DFT results

| Crystal | Case | Functional | Remark | Change from the bulk in the spacing between cation layers 1 and 2 (counted from the surface, mean of both faces) [%] | Change from the bulk in the spacing between cation layers 2 and 3 (counted from the surface, mean of both faces) [%] | Change from the bulk in the spacing between cation layers 3 and 4 (counted from the surface, mean of both faces) [%] |
|---|---|---|---|---|---|---|
| slab model of the tetragonal HfO₂ (110) surface (P42/nmc, free-standing, 6 cation layers) | Miller indices refer to a 3.6 × 3.6 × 5.2 Å cell, 2 O per 26 Å² cell on each surface replaced by 2 F each | r2SCAN+rVV10 | not checked against measurements; it may have no barrier to the lower form; only metastable | 5.8 | -1.9 | 0.5 |